* bare a-HfO2, Hf atom (in Cl3Hf; bonded to 3 Cl, and to 2 O of the surface) of reacted HfCl4 (split into Cl3Hf (on Hf and O) and Cl (on Hf)), at a coverage of 0.84/nm²: HSE06 ΔSCF on r2SCAN+rVV10 geometries (remark: its lab check passed, but had no case like this; one small patch, and a learned potential made the glass; other products may be lower; less sure for a transition metal in a compound) Hf 4f7/2 BE shift from the substrate signal 0.58 eV